First-principles data

When (cyclopentadienyl)tris(dimethylamido)hafnium adsorbed on a full inhibitor layer of (dimethylamino)dimethyl(octyl)silane (bound by SiMe2(nOct)(NMe2) → SiC11H26N* + CH3*; 1.3 per nm²) on W (110), bare (surface cell area 1.48 nm²) is calculated with transition-state theory on rev-vdW-DF2//r2SCAN+rVV10 (remark: not checked against measurements; with estimated vibrations), the molecular desorption activation energy from the local Arrhenius slope at 250 °C is 0.71 eV, the base-10 logarithm of the rate constant for desorption of the intact molecule in s⁻¹ at 150 °C is 10.6 and the base-10 logarithm of the rate constant for desorption of the intact molecule in s⁻¹ at 250 °C is 12.2.
We ran transition-state theory on HSE06-D3(BJ)//r2SCAN+rVV10 on GaCl3 adsorbed on non-crystalline HfO$_{2}$ with 6.7 surface OH groups per square nanometer (surface cell area 1.19 nm²) (remark: not checked against measurements; includes a surface proton's move; one patch of a glass that a learned potential made) and found that its molecular desorption activation energy from the local Arrhenius slope at 250 °C is 2.44 eV, its base-10 logarithm of the rate constant for desorption of the intact molecule in s⁻¹ at 150 °C is -11.8, its base-10 logarithm of the rate constant for desorption of the intact molecule in s⁻¹ at 250 °C is -6.2, its base-10 logarithm of the rate constant for desorption of the intact molecule in s⁻¹ at 350 °C is -2.5 and its base-10 logarithm of the rate constant for desorption of the intact molecule in s⁻¹ at 450 °C is 0.3.